Simulation summary

formula & space group & system & method & remark & result \\
\hline
4H-SiC & P6$_3$mc & barium at the carbon position (BaC), 2b site (1/3, 2/3, 0.44) & HSE06 & further charges may be stable & (3+/4+) charge transition level above the VBM 0.59 eV; (3+/4+) charge transition level below the CBM 2.55 eV; (+/2+) charge transition level above the VBM 1.86 eV; (+/2+) charge transition level below the CBM 1.29 eV; (0/+) charge transition level above the VBM 2.03 eV; (0/+) charge transition level below the CBM 1.11 eV \\
B-Ta$_2$O$_5$ & - & ruthenium at the tantalum position (RuTa) & HSE06 & - & (2+/3+) charge transition level above the VBM 0.41 eV; (2+/3+) charge transition level below the CBM 4.29 eV; (+/2+) charge transition level above the VBM 0.72 eV; (+/2+) charge transition level below the CBM 3.98 eV; (0/+) charge transition level above the VBM 1.01 eV; (0/+) charge transition level below the CBM 3.69 eV \\
hexagonal La$_3$CuGeS$_7$ & P6$_3$ & sulfur vacancy (VS), 6c lattice site at (0.11, 0.59, 0.73) in reduced coordinates & DD-RSH-CAM & further charges may be stable & (0/2+) charge transition level above the VBM 1.26 eV; (0/2+) charge transition level below the CBM 1.79 eV \\
monoclinic SrMgB$_2$O$_5$ & P2$_1$/c & strontium vacancy (VSr) & r2SCAN with HSE06 band edges & further charges may be stable & (2−/−) charge transition level above the VBM 2.42 eV; (2−/−) charge transition level below the CBM 4.20 eV \\
monoclinic HfO2 & P21/c & Ca on Hf's site next to Ta on Hf's site & r2SCAN & - & (2−/−) charge transition level above the VBM 4.29 eV; (3−/2−) charge transition level above the VBM 4.78 eV \\
rutile (TiO$_2$) & - & magnesium at the titanium position (MgTi) & DD-RSH-CAM & further charges may be stable & (2−/0) charge transition level above the VBM 0.79 eV; (2−/0) charge transition level below the CBM 3.28 eV \\
MoO$_3$-II & P2$_1$/m & hydrogen in an interstitial position (H$_{\mathrm{i}}$) & r2SCAN+rVV10 with HSE06 band edges & further charges may be stable & (0/+) charge transition level above the VBM 2.29 eV; (0/+) charge transition level below the CBM 0.99 eV \\
α-Al$_2$O$_3$ & R$\bar{3}$c & hafnium at the aluminum position complexed with fluorine at the oxygen position (HfAl–FO) & r2SCAN & - & (+/2+) charge transition level above the VBM 5.17 eV; (0/+) charge transition level above the VBM 5.63 eV; (−/0) charge transition level above the VBM 5.79 eV; (2−/−) charge transition level above the VBM 6.49 eV \\